DFT results

- bixbyite In2O3 exposing an adsorbate-free (111) plane, surface In atom (bonded to 5 O, and to O of the adsorbate; 0.9 Å below the adsorbate-free surface's top heavy atom) beside intact adsorbed EtOH, at a coverage of 0.56/nm²: r²SCAN+rVV10 minimum bond distance r_min(In–O) 2.15 Å, largest bond length d(In–O) 2.19 Å, substrate–adsorbate bond distance d(In–O) 2.36 Å